According to DFT-PBE, AlCrO3 in #161 has an average volume per atom of 9.4 Å3/atom.